Calculated properties

Within BEEF-vdW, rhombohedral ordered Sn$_{0.5}$Si$_{3.5}$Ge$_3$C (space group R3m) (-1.6% biaxial strain in the (0001) plane) is found to have an energy relative to the unstrained cell of 6.403 meV/atom and a mean in-plane stress, positive in tension of -3.260 GPa. Within SevenNet-l3i5 (machine-learned potential), monoclinic FePt$_3$Ni$_8$ (space group P2/m) (+3% biaxial strain in the (100) plane, other dimensions held) is found to have an energy relative to the unstrained cell of 28.92 meV/atom and a mean in-plane stress, positive in tension of 11.78 GPa. Within SevenNet-0 (machine-learned potential), MgRhCo2C (space group P4/mmm) (+2.25% biaxial strain in the (001) plane, other dimensions held) is found to have an energy relative to the unstrained cell of 13.23 meV/atom and a mean in-plane stress, positive in tension of 7.553 GPa. trigonal NbWSe$_2$Te$_2$ (space group P3m1) (-0.5% biaxial strain in the (0001) plane) was studied in r²SCAN+rVV10, where its energy relative to the unstrained cell equals 0.748 meV/atom and its mean in-plane stress, positive in tension equals -0.905 GPa. orthorhombic In$_3$PAs$_2$ (space group Imm2) (+1.6% biaxial strain in the (001) plane, other dimensions held) was studied in GFN1-xTB (tight binding), where its energy relative to the unstrained cell equals 5.138 meV/atom and its mean in-plane stress, positive in tension equals 1.804 GPa. Within r2SCAN, monoclinic TiSi$_2$O$_6$ (space group C2) (+5.4% shear strain between [001] and [010]) is found to have an energy relative to the unstrained cell of 3.069 meV/atom and a shear stress of 1.313 GPa. Within SevenNet-0 (machine-learned potential), TaRhCoPt (space group Pmmm) (+1% uniaxial strain along [001]) is found to have an energy relative to the unstrained cell of 0.904 meV/atom and a uniaxial stress, positive in tension of 2.022 GPa. Within PET-MAD-S 1.6+D3(BJ) (machine-learned potential), triclinic C$_{10}$H$_7$N$_3$ (space group P$\bar{1}$) (+2.4% biaxial strain in the (010) plane) is found to have an energy relative to the unstrained cell of 0.623 meV/atom and a mean in-plane stress, positive in tension of 0.442 GPa. rock-salt stannous telluride (space group Fm$\bar{3}$m) (-2.4% uniaxial strain along [001]) was studied in OFR2, where its energy relative to the unstrained cell equals 7.595 meV/atom and its uniaxial stress, positive in tension equals -3.566 GPa. trigonal bismuth sulphide (Bi$_2$S$_3$) (space group P31c) (+0.8% biaxial strain in the (0001) plane) was studied in r2SCAN, where its energy relative to the unstrained cell equals 0.480 meV/atom and its mean in-plane stress, positive in tension equals 0.437 GPa. tetragonal indium(II) telluride (space group I4/mcm) (-0.8% biaxial strain in the (100) plane) was studied in BEEF-vdW, where its energy relative to the unstrained cell equals 0.572 meV/atom and its mean in-plane stress, positive in tension equals -0.321 GPa. Within CHGNet 0.3.0 (machine-learned potential), hexagonal Sr$_2$PtCu (space group P6$_3$/mmc) (-1.5% biaxial strain in the (0001) plane) is found to have an energy relative to the unstrained cell of 3.338 meV/atom and a mean in-plane stress, positive in tension of -1.106 GPa. L12 TaCo$_3$ (-3% uniaxial strain along [111]) was studied in PET-OMAD-S (machine-learned potential), where its energy relative to the unstrained cell equals 15.04 meV/atom and its uniaxial stress, positive in tension equals -14.31 GPa. Within PBEsol, monoclinic ordered Zr$_3$Mo$_{0.5}$W$_{0.5}$N$_6$ (space group Cm) (+1.5% uniaxial strain along [010], other dimensions held) is found to have an energy relative to the unstrained cell of 2.953 meV/atom and a uniaxial stress, positive in tension of 5.433 GPa. AuPTe (space group Cm) (+2.4% uniaxial strain along [010], other dimensions held) was studied in PET-OMat-S (machine-learned potential) (remark: doubtful: it relaxed to a cell whose proportions differ from the given one's by over 8%), where its energy relative to the unstrained cell equals 5.741 meV/atom and its uniaxial stress, positive in tension equals 2.999 GPa. rhombohedral Na$_3$Ag$_3$As$_2$ (space group R$\bar{3}$m) (+2.4% uniaxial strain along [1-100]) was studied in PET-OMAD-S (machine-learned potential), where its energy relative to the unstrained cell equals 1.333 meV/atom and its uniaxial stress, positive in tension equals 0.775 GPa. Within PET-OMat-S (machine-learned potential), La5P4Sb (space group C2/m) (+0.5% biaxial strain in the (001) plane) is found to have an energy relative to the unstrained cell of 0.561 meV/atom and a mean in-plane stress, positive in tension of 0.618 GPa. Within PET-MAD-S 1.6 (machine-learned potential), orthorhombic ZrPdSi (space group Pnma) (+4.5% biaxial strain in the (001) plane) is found to have an energy relative to the unstrained cell of 54.22 meV/atom and a mean in-plane stress, positive in tension of 11.15 GPa. monoclinic ordered In$_{0.8}$Al$_{0.1}$Ga$_{0.1}$P$_{0.6}$Sb$_{0.4}$ (space group C2) (+4.5% shear strain between [100] and [010]) was studied in PET-OMAD-S+D3(BJ) (machine-learned potential), where its energy relative to the unstrained cell equals 5.443 meV/atom and its shear stress equals 1.409 GPa. Within PET-OMat-S (machine-learned potential), hexagonal Cr$_3$GaC$_2$ (space group P6$_3$/mmc) (+1% uniaxial strain along [11-20], other dimensions held) is found to have an energy relative to the unstrained cell of 1.009 meV/atom and a uniaxial stress, positive in tension of 3.055 GPa. monoclinic ordered Hf$_{0.25}$Zr$_{0.75}$S$_2$ (space group C2/m) (+5.4% shear strain between [010] and [100]) was studied in rev-vdW-DF2, where its energy relative to the unstrained cell equals 3.185 meV/atom and its shear stress equals 0.831 GPa. Within SevenNet-0 (machine-learned potential), Ti5VAg8 (space group Cmmm) (+1.2% biaxial strain in the (001) plane) (remark: not the ground state) is found to have an energy relative to the unstrained cell of 2.144 meV/atom and a mean in-plane stress, positive in tension of 1.610 GPa. orthorhombic phosphorus(III) fluoride (PF$_3$) (space group Ama2) (+1.5% biaxial strain in the (100) plane, other dimensions held) was studied in rev-vdW-DF2, where its energy relative to the unstrained cell equals -0.700 meV/atom and its mean in-plane stress, positive in tension equals 0.266 GPa. trigonal ordered Hg$_{0.25}$Cd$_{0.75}$S$_{0.875}$Se$_{0.125}$ (space group P3m1) (+2% biaxial strain in the (11-20) plane, other dimensions held) was studied in r2SCAN, where its energy relative to the unstrained cell equals 7.403 meV/atom and its mean in-plane stress, positive in tension equals 2.407 GPa.